an O vacancy in the near-interface region of crystalline monoclinic HfO$_{2}$(001) on amorphous SiO$_{2}$ (m-HfO$_{2}$, 5.9 Å from interface 2, 3×Hf coordination) was studied in HISS (remark: one site in one model; the same calculation in HSE06 missed its lab check), where its transition level above valence band of monoclinic HfO2 (+2/+1) equals 4.38 eV, its transition level above valence band of monoclinic HfO2 (+1/0) equals 4.82 eV, its transition level above valence band of monoclinic HfO2 (0/-1) equals 6.16 eV and its transition level above valence band of monoclinic HfO2 (-1/-2) equals 6.37 eV.